Computed values

| Compound | Space group | Case | Theory | Result | experiment |
|---|---|---|---|---|---|
| geikielite (MgTiO3) | R-3 | temperature: 300 | Boltzmann equation in r2SCAN | r2SCAN direction-averaged lattice thermal conductivity κL at 300 K 12.1 W/(m·K); lowest directional κL at 300 K (r2SCAN, phonon BTE) 11.52 W/(m·K); κL,max/κL,min at 300 K (r2SCAN, BTE) 1.07; average frequency-normalised phonon linewidth at 300 K (Boltzmann transport, r2SCAN) 1.8 %; relative coherence contribution to the lattice thermal conductivity at 300 K (BTE, r2SCAN) 5 % | thermal conductivity = 6.7 W/(m K) (ceramic, 298 K, 1.7% porosity) |
| bismuth trichloride | Cmcm, #63 | - | r2SCAN, averaged at 300 K | average effective mass of holes 1.91 m_0 | - |
| HgO4Zn3 | C2, #5 | - | HSE06 | calculated Eg^dir 2.26 eV | - |
| CaF6Rb2Sn | Fm-3m, #225 | - | r2SCAN+rVV10 | net magnetization 0.00 μ_B/atom | - |